DFT results

When the calcium hafnium nickel silicide CaHfNi4Si4 (#12) is calculated with PBEsol, the density of states within about 0.2 eV of the Fermi level is 0.609 states/eV per atom.